Calculated properties

When an O atom (bonded to 3 In and 1 Zn; 3.66 Å from the defect) at an O vacancy holding two H (charge +2; as one H on metal and a hydroxyl; the missing O was bonded to 1 In, 1 Ga and 1 Zn; nearest metals Ga at 1.8 Å, In at 2.1 Å, Zn at 2.6 Å, Ga at 3.1 Å and Zn at 3.8 Å) in low-density amorphous InGaZnO4 (4.75 g/cm³) is calculated with r²SCAN (remark: such values missed their lab check; a learned potential made the glass; the sign means little, as η is near 1), the ¹⁷O quadrupolar coupling constant C_Q is 2.72 MHz and the EFG asymmetry parameter η is 0.98.